DFT results

diamond cubic silicon in Fd-3m, N–vacancy pair, charge 0, spin 1/2, about Cs symmetry, nucleus: Si with 4 Si at 2.35 to 2.36 Å, 5.88 Å from the atom with the most spin | HSE06 (remark: the isotropic part lacks core polarization) | A_iso(²⁹Si) -12.0 MHz | silicon-29 dipolar hyperfine coupling constant (A∥ − A_iso)/2 -1.74 MHz